Nb5Se4 [I4/m], Al substituting for Nb (7-fold site), 1 in 15 by PBEsol+DMFT => largest persistent d-electron local moment in the paramagnet 0.134 μ_B, largest instantaneous d-electron local moment 1.715 μ_B
CuSeO4 [#2], hydrogen-on-oxygen substitution (site 2 of 4), 1 out of 24 by PBEsol+DMFT => largest persistent d-electron local moment in the paramagnet 0.877 μ_B, largest instantaneous d-electron local moment 0.952 μ_B
MnFe2CoNi2 [#99] by PBEsol+DMFT => largest persistent d-electron local moment in the paramagnet 2.015 μ_B, largest instantaneous d-electron local moment 2.478 μ_B
Ta2MoN3 [#187] by PBEsol+DMFT => largest persistent d-electron local moment in the paramagnet 0.111 μ_B, largest instantaneous d-electron local moment 1.674 μ_B
(101)-oriented CoPd2Al3 surface [#123], 11.1 Å thin film by PBEsol+DMFT => largest persistent d-electron local moment in the paramagnet 0.254 μ_B, largest instantaneous d-electron local moment 1.355 μ_B, QP mass enhancement 1.265
CuTa2O6 [#71], tin-on-tantalum substitution, 1 out of 8 by PBEsol+DMFT => largest persistent d-electron local moment in the paramagnet 0.823 μ_B, largest instantaneous d-electron local moment 0.929 μ_B
V3S4 [#176] by PBEsol+DMFT => largest persistent d-electron local moment in the paramagnet 0.392 μ_B, largest instantaneous d-electron local moment 1.867 μ_B
NaCl-type CdS, vanadium-on-cadmium substitution, 12.5% V doping by PBEsol+DMFT => largest persistent d-electron local moment in the paramagnet 3.028 μ_B, largest instantaneous d-electron local moment 3.135 μ_B
(100)-oriented SrPdP surface [#109], 8.4 Å thin film by PBEsol+DMFT => largest persistent d-electron local moment in the paramagnet 0.033 μ_B, largest instantaneous d-electron local moment 0.768 μ_B, QP mass enhancement 1.010
L12 VCo3 by PBEsol+DMFT => largest persistent d-electron local moment in the paramagnet 0.200 μ_B, largest instantaneous d-electron local moment 1.839 μ_B, QP mass enhancement 1.485
Ti6CuTeSe [#174] by PBEsol+DMFT => largest persistent d-electron local moment in the paramagnet 0.162 μ_B, largest instantaneous d-electron local moment 1.672 μ_B, QP mass enhancement 1.228
Rb4Fe2S5 [#2], neutral iron vacancy (site 2 of 2), 44-atom simulation cell by PBEsol+DMFT (remark: not the ground state) => largest persistent d-electron local moment in the paramagnet 2.882 μ_B, largest instantaneous d-electron local moment 3.071 μ_B